First-principles data

Calculations on Al at the Σ9 (114)[1-10] symmetric tilt grain boundary in bcc W (1.17 solute atoms per nm²) with DFT-r2SCAN (remark: this method missed its lab check) yield an impurity segregation energy at its preferred segregation site, relative to its preferred site in bulk tungsten (negative if bound) of -0.74 eV.